First-principles data

PBE run on Ni2O3 (nickel oxide) in Pbcn finished: energy of formation = -0.73 eV/atom; vs observed: Ni2O3 (phase not stated): formation enthalpy -489.5 kJ/mol
r2SCAN+rVV10 run on CuC2S2 in P6/mmm finished: energy of formation = 0.05 eV/atom
optB86b-vdW run on (PHICl)(PHI2) in P1 finished: energy of formation = -0.16 eV/atom
HSEsol run on Ca2PdN2 (calcium palladium nitride) in Immm finished: energy of formation = -0.51 eV/atom